DFT results

With r2SCAN, we obtain for the (0001) facet of corundum-type titanium(III) oxide (space group R-3c) a work function of 3.37 eV. As measured, Ti2O3 (R-3c) has a work function of 3.9 eV (single crystal, (10-12) face, UHV cleaved). Calculations on the (133) surface of BaMg10Ag2 (space group Fmmm) with r2SCAN yield a work function of 3.36 eV. Calculations on the (001) facet of SrRh2Ge2 (space group I4/mmm) with r2SCAN yield a work function of 1.61 eV. With r2SCAN, we obtain for the (13-1) facet of Sc6Te2S (space group P2_1/c) a work function of 3.21 eV. With r2SCAN+rVV10, we obtain for the (10-10) facet of Co4Ni3 (space group P6_3/m) a work function of 4.61 eV. With r2SCAN+rVV10, we obtain for the (10-13) facet of WRu3 (space group P6_3/mmc) a work function of 4.57 eV. Calculations on the (112) facet of trimanganese silicide (space group I4/mmm) with r2SCAN yield a work function of 4.58 eV. Calculations on the (112) facet of ScV2Al4 (space group I4/mmm) with PBEsol yield a work function of 4.17 eV. Calculations on the (321) facet of Mo3Ir (space group Pm-3n) with r2SCAN yield a work function of 4.29 eV. With r2SCAN, we obtain for the (101) facet of PtZn3 (space group I4/mmm) a work function of 4.21 eV. With r2SCAN, we obtain for the (120) facet of dihafnium nitride (space group Pnnm) a work function of 3.93 eV. Calculations on the (0001) surface of Mn3Pt (space group P63/mmc) with r2SCAN yield a work function of 4.54 eV. With r2SCAN, we obtain for the (112) facet of SrAg2Au4 (space group I4/mmm) a work function of 3.85 eV. With r2SCAN, we obtain for the (110) facet of Zr5AlSn2 (space group I4/mcm) a work function of 4.25 eV. With PBEsol, we obtain for the (105) facet of LaRu2Si2 (space group I4/mmm) a work function of 3.56 eV. Calculations on the (111) facet of erbium monosilicide (space group Cmcm) with r2SCAN+rVV10 yield a work function of 3.81 eV. Calculations on the (01-13) facet of Hf6C (space group P-3m1) with r2SCAN yield a work function of 3.95 eV. With r2SCAN, we obtain for the (10-10) facet of BiInO2 (space group P6_3/mmc) a work function of 3.82 eV. With r2SCAN+rVV10, we obtain for the (01-18) facet of Hg2In2Te (space group R-3m) a work function of 4.02 eV. Calculations on the (310) facet of Nd2Co3Al9 (space group Cmcm) (spin-paired calculation) with r2SCAN yield a work function of 3.33 eV. Calculations on the (10-10) facet of Mg6NiTe2 (space group P-62m) with r2SCAN+rVV10 yield a work function of 3.26 eV. Calculations on the (111) facet of SrAg2Bi2 (space group P4/nmm) with r2SCAN yield a work function of 4.01 eV. With PBEsol, we obtain for the (312) surface of Zr2Ge (space group I4/mcm) a work function of 3.78 eV. With r2SCAN+rVV10, we obtain for the (10-10) facet of Hf3AlC2 MAX phase a work function of 3.80 eV.